DFT results

formula, space group, case, observed, theory, result
orthorhombic Al2SiO5, No. 58, +3% [001] uniaxial strain, "unstrained Al2SiO5 (andalusite, Pnnm): band gap = 9.2 eV (300 K, normal-incidence specular reflectance)", HSE06@PBE, "computed direct gap Eg,dir 6.618 eV"
hexagonal Li2Fe3TeO8, No. 186, at 1.5 GPa, -, DFT (PBE), net magnetization 0.9 μB/atom
Pt3Zn3Sn2, Pmm2, -1.6% uniaxial strain along [100], -, PET-OMat-S (machine-learned potential), atomic volume 18 Å³ per atom
GaS, -, sheet, -, PBEsol+D3, ionisation energy 6.3 eV